First-principles data

r2SCAN+rVV10 run on TiO2 with a rutile-type crystal structure, (100) film strained 50% of the way to the lattice of RuO2, space group Pnn2 (remark: not checked against measurements) finished: mean bond length of Ti = 1.958 Å, shortest bond of Ti = 1.913 Å, effective coordination number of Ti = 5.9, largest displacement of Ti from its ideal site = 0.07 Å, largest displacement of O from its ideal site = 0.01 Å